{"compound": "the coincidence interface of Ir(111) with β-Si3N4(0001)", "system": "matched at 25:3 surface cells, rotated by 30°, Si3N4 strained by 3.2% and 3.2%", "method": "DFT (r2SCAN)", "remark": "an idealized interface", "lowest formation energy of an interfacial Ir vacancy (against bulk Ir) [eV]": 0.36, "lowest formation energy of an interfacial Ir interstitial (against bulk Ir) [eV]": 1.64}
{"compound": "reaction NbCl5(g) + 11/2 SiHCl3(g) + H2(g) → NbSi2(s) + 7/2 SiCl4(g) + 15/2 HCl(g)", "method": "RPBE//rev-vdW-DF2", "remark": "this method missed its lab check, putting depositions too far uphill", "electronic reaction energy [eV]": 3.84, "reaction free energy with each gas at 1 bar (200 °C) [eV]": 1.93, "reaction free energy with each gas at 1 bar (300 °C) [eV]": 1.55, "reaction free energy with each gas at 1 bar (400 °C) [eV]": 1.17}
{"compound": "the gas-phase reaction TaCl4(NEt2) → TaHCl4 + EtN=CHMe", "method": "ωB97M(2)//PBE0-D3(BJ)", "remark": "not checked against measurements; the saddle lies below the separated products", "activation enthalpy at 298 K (one step) [kJ/mol]": 176.2}
{"compound": "reaction [FeF(H2O)5]²⁺ ⇌ [FeF(OH)(H2O)4]⁺ + H⁺ in aqueous solution", "method": "ωB97M-V/SMD//B3LYP-D4 with no outer waters and a literature proton hydration energy", "remark": "this method missed its lab check; the method's mean absolute error on like measurements is 4.1 log units", "pKa at 25 °C": -4.0, "standard Gibbs energy of reaction at 25 °C [kJ/mol]": -22.9}
{"compound": "W_4 cluster on 1L-MoS2", "method": "r2SCAN+rVV10", "remark": "this method missed its lab check; reactions weren't searched for, so a lower one may exist", "energy of a form that breaks surface bonds, relative to the lowest intact form [eV]": -4.34}
{"compound": "cleavage of oxygen from surface-bound MoO2Cl, with MoOCl and O both staying adsorbed, on Mo5Si3(110) terminated by silicon", "method": "optB88-vdW//rev-vdW-DF2", "remark": "this method puts whole depositions too far uphill", "reaction energy (each species adsorbed separately) [eV]": -0.36}
{"compound": "CH3C(C)CHC(CH3)CO on Ru(0001)", "method": "rev-vdW-DF2", "shortest bond from adsorbate C to surface Ru [Å]": 1.97, "shortest bond from adsorbate O to surface Ru [Å]": 2.08, "longest C-C bond length within the adsorbate [Å]": 1.51, "C-O bond length within the adsorbate [Å]": 1.30}
{"compound": "gas-phase ion-pair formation e⁻ + SnH2Et → SnH2⁻ + C2H5⁺ + e⁻", "method": "PBE0-D3(BJ)//ωB97X-D3(BJ)", "remark": "not checked against measurements", "thermochemical threshold energy at 0 K [eV]": 8.50}
{"compound": "decomposition of adsorbed SiI3N(C(CH3)(NCH3))(CH3) to adsorbed SiI2N(C(CH3)(NCH3))(CH3) and adsorbed I over Ni-terminated δ-Ni2Si(100) (indexed with b < a < c)", "method": "RPBE//rev-vdW-DF2", "remark": "a lower, chelated state may have been missed", "activation barrier from the adsorbed reactant [eV]": 0.24}
{"compound": "gaseous Zn(NH2)", "system": "name: amidozinc", "method": "B2GP-PLYP-D3(BJ)//ωB97X-D3(BJ)", "remark": "not checked against measurements", "vertical ionization energy [eV]": 8.00, "adiabatic ionization energy [eV]": 7.96, "vertical electron affinity [eV]": 1.07, "adiabatic electron affinity [eV]": 1.17, "anion vertical detachment energy [eV]": 1.25}
{"compound": "gas-phase dissociative ionization e⁻ + ZnMe(OSiH3) → Zn(OSiH3) + CH3⁺ + 2 e⁻", "method": "CCSD(T)//ωB97X-D3(BJ)", "remark": "not checked against measurements", "thermochemical threshold energy at 0 K [eV]": 13.16}
{"compound": "the aqueous cleavage of the Si-O bond of Si(OSiH3)F2-OSiH3 (a cluster model of SiO2) by NH2OH (by its O)", "system": "3 further explicit waters, etchant at 1 mol/L, associative path", "method": "r2SCAN-D4/SMD//B3LYP-D4", "remark": "this method missed its lab check", "Gibbs energy barrier at 25 °C (largest rise from the reactants or any minimum reached first, even off the path) [kJ/mol]": 46.0, "log10 of the Eyring rate per bond in s⁻¹ (25 °C, 1 mol/L of etchant)": 4.7}
{"compound": "amorphous In-Ga-Zn-O (In:Ga:Zn = 3:2:1)", "system": "Ga atom (bonded to 4 O; 3.92 Å from the defect) at an O vacancy holding one H (charge -1; as H on metal; the missing O was bonded to 3 In and 1 Ga; nearest metals Ga at 2.0 Å, In at 2.3 Å, In at 2.3 Å, In at 2.8 Å and Zn at 3.5 Å)", "method": "HSE06 on r2SCAN geometries", "remark": "such values missed their lab check; a learned potential made the glass; it may ionize in a larger cell; metals trap two of the electrons, and in HSE06 such forms are almost never as stable as charge +1; includes a lasting rearrangement of the glass", "quadrupole coupling C_Q of ⁷¹Ga [MHz]": 13.7}
{"compound": "the reaction MoOF4* → MoF4* + O* on Mo(111)", "method": "rev-vdW-DF2", "remark": "this method missed its lab check; it probably has a faster way to split; a reactant or product has no intact minimum; further bonds break past the saddle", "activation barrier from the adsorbed reactant [eV]": 0.81, "energy of the transition state relative to the gas-phase reactant [eV]": -3.86}
{"compound": "gas-phase reaction SiH2(NHtBu)2 → SiH(NHtBu) + tBuNH2", "method": "transition-state theory on CCSD(T)//PBE0-D3(BJ)", "remark": "not checked against measurements", "log10 of the high-pressure rate constant in s⁻¹ (200 °C)": -19.1, "log10 of the high-pressure rate constant in s⁻¹ (300 °C)": -13.4, "log10 of the high-pressure rate constant in s⁻¹ (400 °C)": -9.4}
{"compound": "InGaZnO4 with an amorphous structure", "system": "O atom (neighbours Ga at 1.82 Å (which has 4 O), Zn at 1.89 Å (3 O), In at 2.17 Å (6 O)), defect-free, melt-quenched sample 3, broadened by 1 eV, energy scale aligned to the experimental peak of ZnO", "method": "LAK with a full core hole on r2SCAN geometries", "remark": "not checked against measurements; a learned potential made the glass", "peak cross-section of the O K-edge absorption (1st of 3 peaks) [Mb]": 1.11, "peak cross-section of the O K-edge absorption (2nd of 3 peaks) [Mb]": 0.88, "peak cross-section of the O K-edge absorption (3rd of 3 peaks) [Mb]": 0.44}
{"compound": "amorphous InGaZnO4 capped with amorphous Al2O3", "system": "Zn atom (bonded to 4 O at 1.91 to 2.10 Å; 1.8 Å into the amorphous InGaZnO4 from the interface) in a stack", "method": "hybrid DFT (HSE06)", "remark": "one small model of the interface", "intrinsic-atomic-orbital (IAO) charge of Zn (ground state) [e]": 1.52}
{"compound": "bare W(110) surface", "system": "inhibitor layer of HCOOH (bound by HCOOH → CHO2* + ½ H2), simulation cell cross-section 1.48 nm²", "method": "RPBE//r2SCAN+rVV10", "remark": "r2SCAN+rVV10 missed its lab check on layers' densities and losses; its electronic state is in doubt; the full layer is bonded otherwise than a lone molecule", "reaction energy per added molecule (from 6.7 to 7.4 per nm²) [eV]": 0.18, "reaction energy per added molecule (from 7.4 to 8.1 per nm²) [eV]": 0.71}
{"compound": "pristine α-Al2O3(0001)", "system": "C atom (bonded to 2 H, C and Al; C-C 1.54 Å, C-Al 2.00 Å) of intact adsorbed AlEt3, at a coverage of 0.73/nm²", "method": "r2SCAN ΔSCF on r2SCAN+rVV10 geometries", "remark": "not checked against measurements; at best metastable, as a reacted form is lower", "core-level C 1s binding-energy shift (relative to C bonded to 2 H, C and Al in gaseous AlEt3) [eV]": -1.14, "initial-state part of the C 1s shift (relative to C bonded to 2 H, C and Al in gaseous AlEt3) [eV]": -0.25, "final-state (screening) part of the C 1s shift (relative to C bonded to 2 H, C and Al in gaseous AlEt3) [eV]": -0.89}
{"compound": "the reaction SiClF* → SiCl* + F* on Si-terminated PtSi(011) (axes b < a < c)", "method": "r2SCAN+rVV10//rev-vdW-DF2", "remark": "the same calculation in rev-vdW-DF2 missed its lab check", "activation barrier from the adsorbed reactant [eV]": 0.64}
{"compound": "damiaoite (PtIn2)", "lab value": "a = 6.36 Å (CaF2 type)", "method": "RPBE", "lattice constant a [Å]": 6.5376}
{"compound": "rutile TiO2 with 1 Nd for Ti and 1 interstitial H in 8 formula units", "system": "lowest arrangement found, stress-free, space group P1, the ideal rutile cell's axes a ≤ b, single domain at 0 K and fixed strain", "method": "DFT (LDA)", "remark": "the same calculation in r2SCAN+rVV10 missed its lab check; the rutile cell is partly reconstructed; the cell is polar, so this may be a frozen ferroelectric's response; undoped rutile TiO2 comes out much too soft", "lowest principal static permittivity": 26.0, "middle principal static permittivity": 55.3, "highest principal static permittivity": 66.8}
{"compound": "reaction Co(CH3CH(CH2)NC(CH3)NCH(CH3)CH3)(iPr-amd)* → Co(iPr-amd)* + CH3CH(CH2)NC(CH3)NCH(CH3)CH3* on Co/Si-terminated CoSi(100)", "system": "iPr-amd: N,N'-diisopropylacetamidinate", "method": "harmonic transition-state theory on optB88-vdW//rev-vdW-DF2", "remark": "the same calculation in rev-vdW-DF2 missed its lab check on barriers; the barrier may be far too high, as the path may not begin at the reactant's lowest pose; an earlier saddle may be higher; no saddle was found on the path", "log10 of the forward rate constant in s⁻¹ (200 °C)": 5.6, "log10 of the forward rate constant in s⁻¹ (300 °C)": 7.1, "log10 of the forward rate constant in s⁻¹ (400 °C)": 8.2, "log10 of the backward rate constant in s⁻¹ (300 °C, per site at unit coverages)": 0.5}
{"compound": "reaction SiOH* → OH* + Si* on Si-terminated tetragonal WSi2(112)", "method": "optB88-vdW//rev-vdW-DF2", "remark": "the same calculation in rev-vdW-DF2 missed its lab check; no saddle, as the path falls straight to the products", "energy of the proposed path's top above the adsorbed reactant [eV]": 0.22}
{"compound": "about 10 Å of melt-quenched TaN sandwiched between fcc Cu(111) contacts", "system": "lowest-energy configuration among 3 small samples, ordered bottom → top, parallel close-packed directions, leads aligned to each other", "method": "DFT (r2SCAN)", "remark": "a learned potential made the glass", "mean Bader charge of the interlayer's N atoms [e]": -1.66, "mean Bader charge of the interlayer's Ta atoms [e]": 1.79}
{"compound": "h-boron nitride", "system": "Mo dopant on a B site", "method": "hybrid DFT (HSE06)", "remark": "less sure for a partly filled d or f shell; a charge may not be stable; the host's gap may be too narrow", "transition level above valence band (-1/-2) [eV]": 5.30, "transition level below conduction band (-1/-2) [eV]": 0.21}
{"compound": "Cu atom dissolved interstitially in amorphous GeO2", "system": "charge state +1, averaged over cells", "method": "DFT (r2SCAN)", "remark": "a learned potential made the glass", "Bader charge of Cu (at the start of migration) [e]": 0.74, "net spin moment (at the start of migration) [μB]": 0, "distance from Cu to its nearest atom (at the start of migration) [Å]": 1.88, "strain energy of the glass (at the start of migration) [eV]": 0.50}
{"compound": "initially clean (10-10) facet of wurtzite-phase ZnO with HCl adsorbed to an areal density of 1.5 × 10¹⁴ cm⁻²", "system": "reaction HCl(g) → HCl(surface, split or whole), 1.34 nm^2 surface supercell", "method": "(RPA+rSE)@PBEsol//r2SCAN+rVV10", "remark": "not checked against measurements", "mean reaction energy (from zero up to this coverage) [eV]": -2.10}
{"compound": "Mo lattice-matched in-plane to an Ir(111) substrate", "method": "DFT (PBEsol)", "remark": "the same calculation in r2SCAN+rVV10 missed its lab check on wetting", "energy per atom to add monolayer 1 from the unstrained bulk metal (negative if it wets) [eV]": -0.01, "energy per atom to add monolayer 2 from the unstrained bulk metal [eV]": 0.30, "energy per atom to add monolayer 3 from the unstrained bulk metal [eV]": 0.37, "change in surface energy from the first monolayer, against the bulk metal [J/m²]": -0.02, "binding energy per atom of the first monolayer against free atoms (positive if bound) [eV]": 7.13, "energy per atom to bury the first monolayer under the substrate's top layer [eV]": -0.87}
{"compound": "bare C54-TiSi2(001)", "system": "surface Ti atom (bonded to 2 H and 8 Si, and to C of the adsorbate; level with the adsorbate-free surface's top heavy atom) beside intact adsorbed Pt(MeCp)Me3, coverage 0.64 per nm²", "method": "RPBE ΔSCF on r2SCAN+rVV10 geometries", "remark": "its lab check passed, but had no case like this; the thin slab distorts; the surface is metastable, as it has a lower form; partly dissociated, with a bond stretched by over 18%; at best metastable, as a reacted form is lower", "core-level Ti 2p3/2 binding-energy shift (relative to the substrate's own line) [eV]": 0.62}
{"compound": "bixbyite In2O3", "space_group": "Ia-3", "system": "Ag on In's site, charge 0, on the In site with 6 O at 2.13 to 2.23 Å, atom: O with 1 Ag at 2.00 Å and 3 In at 2.22 to 2.25 Å, 2.0 Å from the defect", "method": "DFT (r2SCAN)", "Bader charge of O (ground state) [e]": -1.10, "change in the Bader charge of O (from the perfect crystal) [e]": 0.19}
{"compound": "bare (10-10) face of AlN", "system": "Cl atom (bonded to Al of the surface) of reacted HCl (split into Cl (on Al) and H (on N)), at a coverage of 1.08/nm²", "method": "PBEsol ΔSCF on r2SCAN+rVV10 geometries", "remark": "not checked against measurements; other products may be lower", "core-level Cl 2p3/2 binding-energy shift (relative to Cl bonded to H in gaseous HCl) [eV]": -3.96}